Calculated properties

Crystal & Space group & System & Method & Remark & Result \\
\hline
CuTa & P4/nmm & (0 0 1) face, 15.1 Å thick film & HSE06 & - & computed energy band gap 0.00 eV \\
Sc5SiS5 & C2/m & - & HSE06 & - & electronic density of states near the Fermi level (within about 0.4 eV) 0.179 states/eV per atom \\
AlIn$_{2}$PAs$_{2}$ & P$\bar{3}$m1 & - & r2SCAN & - & electronic density of states near the Fermi level (within about 0.2 eV) 0.465 states/eV per atom \\
Al$_{4}$Au$_{7}$PtHf$_{4}$ & Imm2 & middle dopant pair & r2SCAN & doubtful & E$_{int}$ of the pair (< 0 for attraction) 0.172 eV \\